1. IrGe in P63/mmc: PET-OMAD-S (machine-learned potential) compression modulus 199 GPa
2. SrMgF4 in I41/a: SevenNet-l3i5 (machine-learned potential) compression modulus 59 GPa